LAK ΔSCF on r²SCAN geometries gives an O atom (of a hydroxyl; neighbours Zn at 2.04 Å (which has 4 O), In at 2.10 Å (4 O); H at 0.992 Å; 0.99 Å from the defect) at interstitial H (charge -1; as a hydroxyl; nearest metals Zn at 2.6 Å, Ga at 2.7 Å, In at 2.7 Å, Zn at 2.8 Å and Ga at 2.8 Å) in InGaZnO<sub>4</sub> in the amorphous phase (remark: a learned potential made the glass; metals trap two of the electrons, and in HSE06 such forms are almost never as stable as charge +1; without the cell's charged background, about 0.2 eV higher per unit of positive charge) an O 1s binding energy relative to the average for oxygen in the defect-free film of 0.90 eV. r²SCAN on r²SCAN+rVV10 geometries gives an F atom (bonded to Si of the surface) of reacted F2 (split into F (on Si) and FHO (with OH from the slab, with no bond to the surface)) on low-cristobalite SiO<sub>2</sub> (101) facet terminated by single silanols at 4.9/nm² (adsorption density 0.61 nm⁻²) (remark: other products may be lower) a Bader charge on F in the ground state of -0.84 e, a Bader charge on core-ionised F, counting the hole's positive charge of 0.00 e and a gain in QTAIM electron population of the adsorbate due to the core hole (exaggerates the charge transfer) of 0.15. r²SCAN gives the magnesium–vacancy complex (MgHf–VO) in hafnium dioxide (Pca2<sub>1</sub>, no. 29) (energetically preferred configuration in each charge state) (remark: not checked against measurements) a relaxation volume of the defect with charge 0 of 0.2 Å^3, a slope of the defect formation energy versus biaxial strain in the (001) plane (tensile positive) for charge state 0 of 62 meV/% and a slope of defect formation energy vs. axial tensile strain, uniaxial stress in the [100] direction, q = 0 of 33 meV/%. optB88-vdW//rev-vdW-DF2 gives the transfer of one hydrogen atom from CH<sub>3</sub>OH* to the surface, leaving CH<sub>3</sub>O*, on Ru(0001) initially covered with 1.9 EtCp groups/nm² (simulation cell of 1.59 nm² in the surface plane) (remark: not checked against measurements) a ΔE<sub>r</sub> (each adsorbed species calculated separately) of -0.66 eV.